Ca₂Sb₂O₇ (Fd3̄m, no. 227); hybrid DFT (HSE06); energy of formation -2.15 eV/atom
TiBBi (Cmmm, no. 65); DFT (r2SCAN); density 7.83 g/cm³; energy above competing phases 138 meV/atom; cohesive energy 4.89 eV/atom; states at Fermi level 0.33 per eV per atom